Simulation summary

Formula & Case & Functional & Remark & Result \\
\hline
one Fe atom on defect-free freestanding single-layer 1T-ZrS$_2$ & - & HSE06+rVV10 on r²SCAN+rVV10 geometries & the same calculation in r2SCAN+rVV10 missed its lab check & E$_b$ at the lowest-energy site, relative to the free atom (positive = bound) 3.05 eV; energy of the transition state for crossing the sheet, with the free atom as zero -0.32 eV \\
Ru(0001) with 1 ML of H in fcc sites & C atom (bonded to 2 H and 2 C; one of 2 alike) of intact adsorbed 3-hexyne, coverage 0.99 per nm² & RPBE ΔSCF on r²SCAN+rVV10 geometries & not checked against measurements; at best metastable, as a reacted form is lower; a bond of the surface opens & core-level C 1s binding-energy shift (relative to C bonded to 2 H and 2 C in gaseous hexyne, after adding the adsorbate-free surface's work function) -1.84 eV \\